First-principles data

compound & symmetry & system & measured & method & remark & result \\
\hline
Cd2 Cu1 Mg1 Se4 & I-42m & - & - & MACE-MPA-0 (machine-learned potential) & - & single-crystal elastic constant C44 21.31 GPa; highest zone-center phonon frequency of the computed cell 240.0 cm^-1; ν_H 0.347; isotropic aggregate V_P 3.544 km/s; speed of sound (shear waves, polycrystal) 1.716 km/s; Debye temperature from elastic constants 190.3 K \\
GeSiC2 & R3m & at 10 GPa & - & r²SCAN & doubtful: two programs disagree under PBEsol & average κ_L at 300 K 238.2 W m-1 K-1; phonon thermal conductivity κ_ph in the plane normal to c at 300 K 272.3 W m-1 K-1; isotopically pure lattice thermal conductivity κ_pure at 300 K, averaged over x, y and z 322.4 W m-1 K-1 \\
Si1 Zr2 & P-62m & - & Si1 Zr2 (tetragonal, I4/mcm): resistivity 49.4 μΩ cm & r²SCAN & - & phonon-limited in-plane resistivity ρ_ab at 300 K 91.28 μΩ-cm; c-axis resistivity due to electron-phonon scattering at 300 K 20.30 μΩ-cm; dimensionless electron–phonon coupling λ_el-ph 0.270; mean free path l_e of conduction electrons at 300 K 6.537 nm \\
HfZnIn2 & P4/mmm & - & - & PET-OMAD-S (machine-learned potential) & - & incompressibility 90 GPa \\
F4 Mg1 Rb1 Tl1 & I4mm & - & - & r2SCAN+D3(BJ) & - & mean atomic volume 16.0 Å^3/atom \\
anti-CdI2-type Ti2O & - & - & - & HSE12s & - & calculated band gap 0.00 eV \\
ordered Mg0.4Cd0.2Zn0.4O & R-3m & +0.75% uniaxial strain parallel to [1-100] & - & GGA-PBEsol & without LO-TO splitting & ω_max(Γ) 597 cm^-1 \\
Ag2 Cu2 S4 Ti1 & I-42m & - & - & GGA-PBEsol & doubtful & electron effective mass m* 0.87 m0 \\